Computed values

When the cesium lithium palladium fluoride CsLiPdF$_{6}$ (space group P312) is calculated with PBEsol (remark: without LO-TO splitting), the highest Γ-point phonon frequency is 596 1/cm.
We ran HSE06 on the barium vanadium palladium oxide BaV$_{2}$PdO$_{8}$ (space group P-3) (under biaxial strain of +1% in the (11-20) plane) and found that its calculated E$_{g}$^dir is 3.442 eV.
When Ba$_{2}$AgPO$_{6}$ (space group I4/m) is calculated with PBEsol (remark: doubtful: the gap is so narrow that the bands may be crossed or inverted), the calculated E$_{g}$^dir is 0.275 eV.
We ran r2SCAN on L10 AuCu (space group P4/mmm) and found that its D(E) averaged from about 0.2 eV below to about 0.2 eV above E$_{F}$ is 0.278 states/eV per atom and its mean carrier speed at the Fermi energy is 9.905 10⁵ m/s.
We ran B3PW91 on Na4AgI5 (space group Immm) and found that its calculated E$_{g}$ is 3.76 eV.
When the cadmium mercury zinc selenide CdHg$_{2}$Zn$_{2}$Se$_{5}$ (space group R3m) (under biaxial strain of +1.2% in the (0001) plane) is calculated with PBEsol, the lowest ω$_{opt}$(Γ) (< 0 if imaginary) is 19.06 1/cm.
We ran LDA on Sn$_{4}$S$_{7}$Te (space group R3m) and found that its lowest ω$_{opt}$(Γ) (< 0 if imaginary) is 53.08 1/cm.
When 3R-WS$_{2}$ (uniaxial strain ∥ [1-100]: -1.6%) is calculated with HSE06+D3, the unit-cell edge length a is 3.110 angstrom, the c-axis length is 18.98 angstrom, the ρ$_{calc}$ is 7.695 g cm⁻³, the mean distance to the closest neighbouring atom is 2.378 angstrom, the smallest first-neighbour distance of sulfur is 2.378 angstrom and the maximum first-shell S–neighbour separation r$_{max}$ is 2.392 angstrom. Experiment gives unstrained WS2 (3R, R3m) a = 3.162, c = 18.35 Å and a density of 7.73 g/cm³.
When the yttrium scandium indium nitride YSc$_{2}$In$_{2}$N$_{5}$ (space group Imm2) is calculated with mBEEF, the calculated E$_{g}$^dir is 1.848 eV.
When the potassium lutetium niobium oxide KLu$_{2}$NbO$_{6}$ (space group C2/m) is calculated with BEEF-vdW, the volume is 14.0 A^3/atom.
We ran MACE-MPA-0 (machine-learned potential) on CuAuCdGeS$_{3}$Te (space group P1) and found that its volume is 24.0 A^3/atom.
We ran SevenNet-0 (machine-learned potential) on KHCl$_{2}$ (space group R-3m) (remark: without LO-TO splitting) and found that its highest Γ-point phonon frequency is 714 1/cm.
We ran PBEsol on the cadmium tin nitride CdSnN$_{2}$ (space group R-3m) and found that its E$_{f}$ is 0.26 eV per atom.
We ran r2SCAN on zinc-blende HgS (uniaxial strain ∥ [001]: +1%) and found that its lowest ω$_{opt}$(Γ) (< 0 if imaginary) is 155.8 1/cm.
We ran MACE-MPA-0 (machine-learned potential) on the barium tin sulfide Ba$_{2}$SnS$_{4}$ (space group Ama2) and found that its Voigt–Reuss–Hill shear modulus is 12.20 GPa, its polycrystalline Young's modulus (Hill) is 31.80 GPa, its Poisson's ratio (Voigt–Reuss–Hill average) is 0.303, its v$_{L}$ (polycrystal) is 3.313 km s⁻¹, its polycrystalline shear wave velocity is 1.762 km s⁻¹ and its θ$_{D}$ from the mean sound velocity is 185.7 K.
We ran MACE-MPA-0 (machine-learned potential) on the magnesium zirconium nitride MgZr$_{3}$N (space group Pmmm) (pressure: 12 GPa) and found that its volume is 17.3 A^3/atom.